Simulation summary

We ran HSE06 hybrid DFT on the P-P pair (P_N–P_N) in GaN (charge +1, spin 1/2, about Cs symmetry, nucleus: Ga with 2 N at 1.87 Å and 2 P at 2.23 Å, 2.23 Å from the atom with the most spin) (remark: this charge is never the stable one; the isotropic part lacks core polarization) and found that its A_iso(⁶⁹Ga) is -72.8 MHz and its dipolar hyperfine coupling T(⁶⁹Ga) (A∥ = A_iso + 2T) is 27.2 MHz.